DFT results

| Formula | Case | experimental value | Method | Result |
|---|---|---|---|---|
| orthorhombic indium monosulfide | - | formation enthalpy -33 kcal/mol (298 K) | r2SCAN | heat of formation -0.72 eV per atom |
| cadmoselite (cadmium selenide) | (101̄0) surface plane, 14.9 Å slab | CdSe (P63mc): electron affinity 4.95 eV (approximate value) | PBEsol+D3(BJ) | electron affinity (EA) 4.67 eV |